First-principles data

| Formula | Symmetry | Case | Theory | Remark | Result | measured |
|---|---|---|---|---|---|---|
| α-Pt2Si | - | - | RPBE | - | DOS within ~0.2 eV of EF 0.255 states/eV per atom; average Fermi velocity 10.38 10⁵ m/s | - |
| trigonal In3NSb2 | P3m1, No. 156 | - | PBE | - | DOS within ~0.2 eV of EF 0.257 states/eV per atom | - |
| bcc Fe | Im-3m | - | PBE | - | DOS within ~0.2 eV of EF 0.959 states/eV per atom; average Fermi velocity 3.955 10⁵ m/s; spin polarization P close to the Fermi level 47.87 %; Hill shear modulus 88.45 GPa; Hill-averaged Young's modulus 230.2 GPa; c11 276.8 GPa | shear modulus 83 GPa (bcc), Young's modulus 207 GPa (annealed), C11 237 GPa (α, single crystal) |
| tetragonal InCuH2O2 | P-4m2, No. 115 | in the unit cell of NaCuH2O2 | PBE | - | DOS within ~0.2 eV of EF 0.125 states/eV per atom | - |
| GaP | P-6m2 | - | r2SCAN | - | DOS within ~0.2 eV of EF 0.379 states/eV per atom; average Fermi velocity 10.97 10⁵ m/s; energy relative to zinc blende 671.1 meV/atom | - |
| orthorhombic Ti2NbN3 | Immm, No. 71 | (001) in-plane biaxial strain of +2.25%, no out-of-plane cell relaxation | PBEsol | - | DOS within ~0.2 eV of EF 0.432 states/eV per atom; ΔE vs. the undeformed cell 19.94 meV/atom; mean in-plane stress (negative in compression) 14.84 GPa | - |
| trigonal ZrSeTe | P3m1, No. 156 | - | LDA (VWN) | - | DOS within ~0.2 eV of EF 0.243 states/eV per atom; average Fermi velocity 3.981 10⁵ m/s | - |
| tetragonal TeSe | P4/mmm, No. 123 | ε_[110] = -0.75%, uniaxial | PBEsol | - | DOS within ~0.2 eV of EF 0.524 states/eV per atom; average Fermi velocity 14.54 10⁵ m/s | - |
| tetragonal ordered CdS0.5Se0.5 | P4/mmm, No. 123 | - | PBEsol | - | DOS within ~0.2 eV of EF 0.124 states/eV per atom | - |
| tetragonal SbO2 | I41/amd, No. 141 | - | PBEsol | - | DOS within ~0.2 eV of EF 0.231 states/eV per atom; relative total energy (C2/c phase taken as zero) 209.6 meV/atom | - |
| GaAlNP | Pmm2 | +0.5% biaxial strain in the (010) plane | PBE | doubtful | DOS within ~0.2 eV of EF 0.035 states/eV per atom | - |
| tetragonal La2RuAlO6 | I4/m, No. 87 | - | LDA+U | - | DOS within ~0.2 eV of EF 0.479 states/eV per atom; spin polarization P close to the Fermi level -74.12 %; max. atomic spin moment ms 0.718 μB | - |
| tetragonal LaPd2Ge2 | I4/mmm, No. 139 | ε_[100] = +3%, uniaxial | r2SCAN | - | DOS within ~0.2 eV of EF 0.496 states/eV per atom; ΔE vs. the undeformed cell 5.995 meV/atom; uniaxial tensile stress (negative in compression) 3.505 GPa | - |
| TiGeS3Se | P3m1 | - | PBE+D3(BJ) | - | DOS within ~0.2 eV of EF 0.135 states/eV per atom | - |
| orthorhombic Cd5Ga3 | Pmmm, No. 47 | +1% equibiaxial strain in (010) | PBEsol | doubtful | DOS within ~0.2 eV of EF 0.337 states/eV per atom; ΔE vs. the undeformed cell 0.833 meV/atom | - |
| W3Nb | P2/m | - | PBE | - | DOS within ~0.2 eV of EF 0.382 states/eV per atom; average Fermi velocity 7.506 10⁵ m/s | - |
| cubic Ru | Fm-3m, No. 225 | - | WC+SOC | - | DOS within ~0.2 eV of EF 1.092 states/eV per atom; average Fermi velocity 6.651 10⁵ m/s | - |
| GeSiCSn | Pmm2 | at 15 GPa | PBEsol | - | DOS within ~0.2 eV of EF 0.228 states/eV per atom; average Fermi velocity 9.026 10⁵ m/s | - |
| Cu2Al3 | Immm | +1.6% uniaxial strain along [100] | MS2 | - | DOS within ~0.2 eV of EF 0.346 states/eV per atom | - |
| cubic ordered Zr0.25Ti0.75N | Pm-3m, No. 221 | ε_[001] = +1%, uniaxial | r2SCAN | - | DOS within ~0.2 eV of EF 0.411 states/eV per atom | - |
| orthorhombic PdSn4 | Ccce, No. 68 | - | PBE | doubtful | DOS within ~0.2 eV of EF 0.332 states/eV per atom | - |
| hexagonal Mn3Ir | P63/mmc, No. 194 | ε_[1-100] = +4.5%, uniaxial | PBEsol | - | DOS within ~0.2 eV of EF 1.091 states/eV per atom | - |
| delta-HfN | - | - | r2SCAN | - | DOS within ~0.2 eV of EF 0.300 states/eV per atom; average Fermi velocity 11.03 10⁵ m/s | - |
| monoclinic Sn2PbSi | P21/m, No. 11 | - | optB86b-vdW | - | DOS within ~0.2 eV of EF 0.112 states/eV per atom | - |